Simulation summary

* Pb3 Ru2 Sn1 [Fmm2]: DFT (r2SCAN) density of electronic states g(E) within roughly 0.4 eV on either side of the Fermi level 0.765 states/eV per atom, shear modulus (VRH average) 49.15 GPa, Hill Young's modulus EH 128.0 GPa, mixing energy relative to RuSn₂ and RuPb₂ in the I4/mcm structure 13.80 meV/atom, Poisson's ratio (Hill) 0.302, isotropic aggregate VP 3.759 km s⁻¹
* Se3 V2(100) [P1̄], 12.3 Å film: DFT (PBEsol) (remark: not the ground state; doubtful) total magnetic moment per atom 0.16 Bohr magnetons per atom
* Na2GeSe3 [P21/c], As substituting for Se (site 2 of 3), 1 in 24: hybrid DFT (HSE06) lattice parameter along the a axis 7.189 angstrom, cell parameter along the b axis 16.30 angstrom, c 6.098 angstrom, average distance from the impurity site to its closest neighbour 2.363 angstrom, volumetric strain based on volume per atom 0.264 %
* Ge3 Mg2 Pb1 Se8 Sn2 [C2/m]: PET-OMat-S (machine-learned potential) atomic volume 24.6 Å³ per atom
* Ge1 K2 Rb2 Si1 Zn2 [Amm2]: vdW-DF2 calculated band gap 0.18 eV
* Se2 Si1 [P2₁/c], Ir incorporated on the Si sublattice (Ir_Si) (site 2 of 2), 1 in 8: HSE06+D3(BJ) (remark: doubtful: this method may have relaxed the cell to another structure than the given one) substitution energy 2.54 eV
* Ga1 Mg1 Ni2(110) [P4/mmm], 8.3 Å film: DFT (r2SCAN) workfunction 4.27 eV
* Na2 Pt1 Te2 [Cmc2₁], neutral vacancy on the Na sublattice (V_Na) (7-fold site), 30-atom cell, from the pure elements: hybrid DFT (HSE06) (remark: doubtful: it includes the strain energy of another functional's geometry) defect formation enthalpy ΔHf 2.30 eV
* In3Ga3P2As4 [Pm]: B3LYP (remark: doubtful: it includes the strain energy of another functional's geometry) mixing energy relative to In₃PAs₂ and Ga₃PAs₂ in the Pm structure 23.77 meV/atom
* C2 Hf1 S2 Zr3 [P3m1], Br incorporated on the S sublattice (Br_S) (next to 3 Hf and 3 Zr), 1 in 8: DFT (r2SCAN) lattice parameter along the a axis 3.422 angstrom, c 12.24 angstrom, average distance from the impurity site to the 6 nearest atoms 2.781 angstrom, volumetric strain based on volume per atom 1.187 %
* Fr2 Rb1 Sb1 [P6₃/mmc]: hybrid DFT (HSE06) formation enthalpy -0.38 eV per atom
* Hf1 S6 Sn2 [P3̄m1], neutral vacancy on the Hf sublattice (V_Hf), 36-atom cell, from the pure elements: DFT (LDA) (remark: doubtful: it includes the strain energy of another functional's geometry) defect formation enthalpy ΔHf 9.11 eV
* MnVB6 [Cm]: mTASK density of electronic states g(E) within roughly 0.4 eV on either side of the Fermi level 0.191 states/eV per atom, spin polarization near the Fermi level 29.17 %, largest atomic spin magnetic moment 2.252 Bohr magnetons
* Te3 Ti2 [R3̄], neutral vacancy on the Ti sublattice (V_Ti) (8-fold site), 30-atom cell: MS0 density of electronic states g(E) within roughly 0.4 eV on either side of the Fermi level 0.637 states/eV per atom
* Fe3 Ge1 [Pm3̄m], Bi incorporated on the Fe sublattice (Bi_Fe), 16.7% Bi: DFT (r2SCAN) average distance from the impurity site to the 12 nearest atoms 2.785 angstrom, volumetric strain based on volume per atom 17.91 %
* Mn6Co5Ni [Immm], (001) surface, 6.0 Å film: hybrid DFT (HSE06) density of electronic states g(E) within roughly 0.2 eV on either side of the Fermi level 0.171 states/eV per atom, largest atomic spin magnetic moment 3.944 Bohr magnetons